DFT results

## OsAl (space group Pm-3m), free-standing 1.91 nm thick (110) film, 9 atomic layers
r²SCAN results
N(E_F): 0.757 states/(eV atom)

## Si₂N₂O, struck Si lattice atom, in sinoite (c < b < a), an atom bonded to 3 N and 1 O in a 200-atom cell at 0 K, recoiling along [0.15 0.22 -1], 48° off-bond, 0.8 Å from the N atom 3.1 Å ahead
r²SCAN molecular dynamics results
maximum kinetic energy of any atom other than the PKA at a recoil energy of 35.7 eV: 5.3 eV
maximum kinetic energy of any atom other than the PKA at a recoil energy of 42.8 eV: 7.6 eV
maximum kinetic energy of any atom other than the PKA at a recoil energy of 51.4 eV: 10.6 eV
maximum kinetic energy of any atom other than the PKA at a recoil energy of 56.3 eV: 12.5 eV
maximum kinetic energy of any atom other than the PKA at a recoil energy of 61.6 eV: 14.6 eV

## amorphous-phase ZrSiO₄, reaction Zr-O + NH3 → Zr-NH2 + H-O of one molecule with one Zr-O bond, at one 1.93 Å bond picked for a low transition state and for a low product, with the attacked Zr bonded to 7 O, and the leaving O to 2 Zr at an angle of 116° to the bond, with the molecule beside it, before it reacts
r²SCAN+rVV10 results
remark: a learned potential made the glass; other bonds change too
atoms-in-molecules (AIM) charge on the Zr undergoing attack: 2.62 e
Bader charge q(O) of the leaving atom: -1.18 e
atoms-in-molecules (AIM) net charge of the molecule's nitrogen: -1.30 e
partial charge (Bader) on the transferred H: 0.48 e

## zinc blende GaAs (space group No. 216), osmium substitutional on gallium (Os_Ga), charge 0, spin 1/2, about C3v symmetry, nucleus: Ga with 4 As at 2.45 Å, 8.09 Å from the atom with the most spin, mean of 3 alike
PBEsol on HSE06 geometries results
remark: sensitive to the k-mesh
Voronoi atomic spin population ρ: 0.007 electrons